DFT results

With r²SCAN, we obtain for rhombohedral Sr4SnO6 (R-3c) a mean atomic volume of 15.5 Å³ per atom.